Computed values

GGA-PBEsol gives ordered Cd0.6Hg0.4Se0.6Te0.2S0.2 in Cm a heat of formation of -0.37 eV per atom.